{"formula": "CH3C(CH2)NC(CH3)NC(CH3)CH3* -> CH3C(CH2)NC(CH3)NC(CH2)CH3* + H* on δ-Ni2Si(100) with Ni termination, in the b < a < c setting", "xc": "rev-vdW-DF2", "remark": "this method missed its lab check", "ETS − EIS, with the adsorbed reactant as initial state [eV]": 0.38, "TS energy vs. gas-phase reactant [eV]": -2.51}
{"formula": "SiOCH model surface of methylated a-SiO2 (2.8 Si-CH3/nm², 1.4 OH/nm²)", "case": "reaction O-H* + AlEt3 → O-AlEt2* + C2H6 (AlEt3 = triethylaluminium), 1.45 nm² cell", "xc": "HSE06-D3(BJ)//r²SCAN+rVV10", "remark": "r2SCAN+rVV10 missed its lab check on barriers; one patch of a glass that a learned potential made; the slab may have a lower form", "energy barrier with respect to the adsorbed state [eV]": 0.33, "transition-state energy relative to the separated reactants [eV]": -0.83}
{"formula": "low-density a-InGaZnO4 model with ρ = 5.53 g·cm⁻³", "case": "O atom (bonded to 3 In and 1 Ga at 1.87 to 2.42 Å), defect-free, quenched sample 2", "xc": "r²SCAN with semicore states", "remark": "such values missed their lab check; a learned potential made the glass", "NQCC C_Q for ¹⁷O [MHz]": 2.84}
{"formula": "a single Pt adatom at a B step (with a triangular microfacet) of Cu(111)", "xc": "transition-state theory on PBEsol with r²SCAN+rVV10's prefactor", "remark": "the same calculation in r2SCAN+rVV10 missed its lab check on barriers; the adatom is metastable, as it's lower once it enters or rearranges the surface", "per-path rate constant for hopping along the foot of the step at 25 °C [s⁻¹]": 900, "per-path rate constant for hopping along the foot of the step at 100 °C [s⁻¹]": 67000, "per-path rate constant for hopping along the foot of the step at 250 °C [s⁻¹]": 9e+06, "per-path rate constant for hopping along the foot of the step at 400 °C [s⁻¹]": 1.4e+08}